Calculated properties

According to PET-OMat-S (machine-learned potential), Mg2SiGeAs4 (space group I-4, no. 82) has a formation enthalpy of -0.3 eV/atom. At the MACE-MPA-0 (machine-learned potential) level, CuIn3P2Se2 (space group P-4m2, no. 115) shows a formation enthalpy of -0.3 eV/atom. According to PBEsol, Er2PdAg (space group P4/mmm, no. 123) has a formation enthalpy of -0.6 eV/atom. At the PET-OMAD-S (machine-learned potential) level, Ta8Al (space group I4/mmm, no. 139) shows a formation enthalpy of 0.0 eV/atom. At the r2SCAN+D3(BJ)-ATM level, Ta5Nb3 (space group P4/mmm, no. 123) shows a formation enthalpy of 0.0 eV/atom. According to PBEsol, ZrNb3C2N2 (space group Pmmm, no. 47) has a formation enthalpy of -1.1 eV/atom. According to r2SCAN, Y2TiNbGe2 (space group P-4m2, no. 115) has a formation enthalpy of -0.8 eV/atom. At the PET-OMat-S (machine-learned potential) level, LiNiP (space group P4/nmm) shows a formation enthalpy of -0.6 eV/atom. According to r2SCAN, Ba2GaTaO6 (space group P4/mmm, no. 123) has a formation enthalpy of -3.0 eV/atom. At the HSE06 level, Sc2TiO (space group Cmmm, no. 65) shows a formation enthalpy of -1.4 eV/atom. According to HSE06, MgPb5 (space group P-62m, no. 189) has a formation enthalpy of 0.0 eV/atom. At the r2SCAN+SOC level, Ta2V4C3 (space group P3m1, no. 156) shows a formation enthalpy of -0.6 eV/atom. According to PET-OMat-S (machine-learned potential), InGa2Al3As6 (space group P3m1, no. 156) has a formation enthalpy of -0.4 eV/atom. According to r2SCAN+D3(BJ)-ATM, La2Ti2SiO9 (space group C2/m, no. 12) has a formation enthalpy of -3.6 eV/atom. According to LDA, kesterite Cu2CdGeSe4 (space group I-4, no. 82) has a formation enthalpy of -0.3 eV/atom. According to r2SCAN+D3(BJ)-ATM, CaCdHf2O6 (space group Imm2) (remark: doubtful: it includes the strain energy of another functional's geometry) has a formation enthalpy of -3.2 eV/atom. According to MACE-MPA-0 (machine-learned potential), CdSiGeO5 (space group C2/c) has a formation enthalpy of -2.0 eV/atom. At the PET-OMat-S (machine-learned potential) level, ScRhNiZn (space group F-43m, no. 216) shows a formation enthalpy of -0.6 eV/atom. According to PBEsol, Zr4NiCu (space group I422) has a formation enthalpy of -0.2 eV/atom. According to LDA, LiYBr4 (space group C2/m, no. 12) (remark: doubtful: it includes the strain energy of another functional's geometry) has a formation enthalpy of -2.1 eV/atom. At the PBEsol level, La2TiInO6 (space group R-3, no. 148) shows a formation enthalpy of -2.9 eV/atom. According to PET-OMat-S (machine-learned potential), Ti4GePN2 (space group P-6m2, no. 187) has a formation enthalpy of -1.3 eV/atom. According to PET-OMat-S (machine-learned potential), Li2BaAsP (space group I4mm) has a formation enthalpy of -0.9 eV/atom. According to PET-MAD-S 1.6 (machine-learned potential), CsRbPbBrI3 (space group Imm2, no. 44) has a formation enthalpy of -1.5 eV/atom. According to HSE06, NaAgZnS2 (space group P3m1, no. 156) has a formation enthalpy of -0.7 eV/atom. At the PBEsol level, Mg2Y3Li (space group P4/mmm, no. 123) shows a formation enthalpy of 0.0 eV/atom. According to revTPSS, La3Au3SbP2H3 (space group R3, no. 146) (remark: doubtful: it includes the strain energy of another functional's geometry) has a formation enthalpy of -0.8 eV/atom. According to r2SCAN+D3(BJ)-ATM, TlAlPAs (space group R3m, no. 160) has a formation enthalpy of -0.2 eV/atom. At the TM level, Ti2TaSb (space group P4/mmm, no. 123) shows a formation enthalpy of -0.4 eV/atom. At the SevenNet-0 (machine-learned potential) level, BaSr3Ag4Se6 (space group Cm) shows a formation enthalpy of -1.2 eV/atom. At the r2SCAN+SOC level, Hg4STe3 (space group R3m) (remark: doubtful: it includes the strain energy of another functional's geometry) shows a formation enthalpy of -0.2 eV/atom. According to optB88-vdW, LiAg2Ga3O6 (space group C2/m, no. 12) (remark: doubtful: it includes the strain energy of another functional's geometry) has a formation enthalpy of -1.6 eV/atom.